First-principles data

Task: estimate the r2SCAN + spin-orbit coupling result for positive charge carriers (holes) in Sc3O3(PO4) in R3m.
Answer: Seebeck coefficient at 900 K (doping 1e+18 per cm³) 857 μV/K, Seebeck coefficient at 900 K (doping 1e+19 per cm³) 659 μV/K, Seebeck coefficient at 900 K (doping 1e+20 per cm³) 460 μV/K and Seebeck coefficient at 900 K (doping 1e+21 per cm³) 263 μV/K